Computed values

Cu₃VTe₃Se [R3m], neutral Cu vacancy by r2SCAN+rVV10 => vacancy-induced change in total magnetic moment 0.00 Bohr magnetons
Ti₃AlN(130) surface [Cmcm] by DFT (r2SCAN) => workfunction 3.94 eV
BiIn₂Te₃ [P3̄m1] by r2SCAN+rVV10 => cell volume per atom 31.7 Å^3/atom
BeInAl₂AsSe₄ [P1] by DFT (r2SCAN) => D_calc 4.37 g/cm^3, energy relative to competing phases 32 meV per atom, E_coh 3.76 eV/atom
Mn₃AlN [Pm3̄m], neutral N vacancy by r2SCAN+rVV10 => vacancy-induced change in total magnetic moment 0.35 Bohr magnetons
CsGe8Nb32Te32 [P4/m] by r2SCAN+rVV10 => D_calc 6.04 g/cm^3, energy relative to competing phases 10 meV per atom, E_coh 5.12 eV/atom, total DOS at the Fermi energy 0.13 per eV per atom
Li₂CdSiS₄ [I4̄2m] by r2SCAN+rVV10 => modulus of elasticity in shear 17 GPa, Young's modulus 42 GPa
PbSc₇In₇TiF₄₈ [P1] by r2SCAN0 => D_calc 3.76 g/cm^3
ZnAl [R3̄m] by DFT (r2SCAN) => ΔEf 0.03 eV/atom
HgRh₂S₄ [Fd3̄m] by DFT (r2SCAN) => D_calc 6.67 g/cm^3, energy relative to competing phases -26 meV per atom, E_coh 3.85 eV/atom
AgCuGaBS4 [Pc] by r2SCAN+rVV10 => K0 94 GPa
TaGaAl2 [I-4m2] by RPA on RPBE's orbitals, for r2SCAN's lowest face => surface energy in the random phase approximation 1.79 J m⁻²
Hg₃Ge₂₃ [Pm3̄n] by DFT (r2SCAN) => D_calc 6.29 g/cm^3, energy relative to competing phases 36 meV per atom, E_coh 3.45 eV/atom
Zn14InGa3O20 [Cmc21] by hybrid DFT (HSE06) => calculated direct band gap 2.19 eV
SrCaAlTaO₆ [R3] by hybrid DFT (HSE06) => calculated direct band gap 5.59 eV, calculated Eg (with SOC) 5.47 eV
HfNb3O6 [R-3] by DFT (PBEsol) => ΔEf -2.72 eV/atom
AgIn₃P₂Te₂ [P4̄m2] by r2SCAN+rVV10 => cell volume per atom 29.2 Å^3/atom
Sc₄O₄(OH)₂Se [R3̄m] by vdW-DF-cx => cell volume per atom 11.3 Å^3/atom
PdPtGaAl(102) surface [P2₁] by DFT (r2SCAN) => E_surf 1.45 J m⁻²
As2S9 [R32] by r2SCAN+rVV10 => D_calc 1.73 g/cm^3, energy relative to competing phases 110 meV per atom, E_coh 3.04 eV/atom
Na₂ZrCl₆ [P4₂/mnm], face: (0 0 1) by r2SCAN+rVV10 => {001} Wulff area fraction 11 %
Tl₁₁CuPa₄F₃₂ [C2] by PBE0 => cell volume per atom 19.7 Å^3/atom
Cu₃GeNb₃O₁₁ [R3̄c] by r2SCAN+U => cell volume per atom 11.2 Å^3/atom
Sc2Ni [Fd-3m], compare: structure by DFT (LDA) => V0 (LDA) 16.99 Å^3/atom, formation energy in the local density approximation -0.376 eV/atom
BiZr₃N₂ [P6₃/mmc] by DFT (r2SCAN) => modulus of elasticity in shear 65 GPa, Young's modulus 171 GPa
Ni₅Al₆O₈(AsO₄)₄ [C2/m] by r2SCAN+U => D_calc 4.83 g/cm^3, energy relative to competing phases 26 meV per atom
LiScTe₂(101̄7) surface [R3̄m] by DFT (r2SCAN) => E_surf 0.33 J m⁻²
NiMoO(PO₄)₂ [Pnma] by r2SCAN+U (remark: the magnetic order is undecided) => maximum on-site magnetic moment 1.70 Bohr magnetons, magnetic polarization J 0.14 T, energy by which FM order is favored over the best competing order 1 meV per magnetic atom
In5N4 [R-3m] by r2SCAN+rVV10 (remark: the magnetic order is undecided) => maximum on-site magnetic moment 0.10 Bohr magnetons, magnetic polarization J 0.02 T, unsigned degree of spin polarisation at EF 72 %
Na₂Pb(OH)₆ [R3̄] by r2SCAN+rVV10 => E_exf 32.4 meV/Å²
NpPt₃(0001) surface [P6₃/mmc] by DFT (PBEsol) => E_surf 1.43 J m⁻²
ZnInAl₂AsSe₄ [C2] by hybrid DFT (HSE06) => calculated direct band gap 2.29 eV, calculated Eg (with SOC) 2.20 eV